First-principles data

[r2SCAN] bcc Y, at 2 GPa: bulk modulus = 45 GPa; vs lab value: Y (hcp, P63/mmc) at ambient pressure: bulk modulus 41 GPa
[rVV10] Se7O6F30 (R-3): bulk modulus = 14 GPa
[MACE-MPA-0 (machine-learned potential)] Cr2Mo3HfN6 (P3m1): bulk modulus = 331 GPa
[PET-OMAD-S (machine-learned potential)] AlAu2Zr (Fm-3m): bulk modulus = 137 GPa
[SevenNet-0+D3(BJ) (machine-learned potential)] KSbCl4 (C2/m): bulk modulus = 17 GPa
[PET-OMat-S (machine-learned potential)] TiMo2Si2C5 (P3m1): bulk modulus = 187 GPa
[PBEsol] TlMoO4 (Cmmm): bulk modulus = 135 GPa
[PET-OMAD-S (machine-learned potential)] PbZnSSe (R3m) (remark: doubtful: the cell is unstable against strain in DFT): bulk modulus = 66 GPa
[PBEsol] Zn8Pd3 (C2/m): bulk modulus = 136 GPa
[PBEsol] SrPt2SiGe (I4mm): bulk modulus = 96 GPa
[r2SCAN] AlSe2 (P1): bulk modulus = 23 GPa
[SevenNet-l3i5 (machine-learned potential)] VBaF6 (R-3m): bulk modulus = 50 GPa
[WC] BiIn2Ca (P4/mmm): bulk modulus = 39 GPa
[r2SCAN+D3(BJ)] C34H24O2 (C2/c): bulk modulus = 11 GPa
[PET-MAD-S 1.6 (machine-learned potential)] Al4Sc2InN7 (R3m): bulk modulus = 173 GPa
[MACE-MPA-0 (machine-learned potential)] Fe2Au6Ni (C2/m): bulk modulus = 139 GPa
[PBEsol] YLaLi2S4 (I-4m2): bulk modulus = 53 GPa
[PBEsol] Fe4ULiAs4 (Cmmm): bulk modulus = 137 GPa
[PET-MAD-S 1.6 (machine-learned potential)] Ta6TiRu (I4/mmm): bulk modulus = 154 GPa
[PBEsol] GaNiIrMg (F-43m): bulk modulus = 172 GPa
[rVV10] Ne (Fm-3m), at 4 GPa: bulk modulus = 25 GPa; vs lab value: Ne (solid) at ambient pressure: bulk modulus 1.1 GPa (temperature above 0 K)
[SevenNet-l3i5 (machine-learned potential)] GaNiMg2O6 (R3): bulk modulus = 157 GPa
[MACE-MPA-0 (machine-learned potential)] ScOs2 (Fd-3m): bulk modulus = 253 GPa
[PET-OMat-S (machine-learned potential)] Ga2Ni3IrMn2 (P-4m2): bulk modulus = 162 GPa
[SevenNet-l3i5 (machine-learned potential)] Nb7Mo3 (C2/m): bulk modulus = 197 GPa
[SevenNet-l3i5 (machine-learned potential)] Sr6SiGeO2 (P4/mmm): bulk modulus = 39 GPa
[LDA] MgO (Fm-3m): bulk modulus = 173 GPa; vs lab value: bulk modulus 159.9 GPa (isothermal, acoustic)
[PET-OMat-S (machine-learned potential)] SnAl2Fe3 (P-3m1): bulk modulus = 155 GPa
[vdW-DF-cx] Mg4Y3Sr (P4/mmm): bulk modulus = 37 GPa
[r2SCAN+D3(BJ)] Sb4Te2S (R-3m): bulk modulus = 31 GPa
[r2SCAN] CaSnBi2O8 (Cmmm): bulk modulus = 144 GPa
[PET-OMat-S (machine-learned potential)] CoPb2 (C2/m): bulk modulus = 47 GPa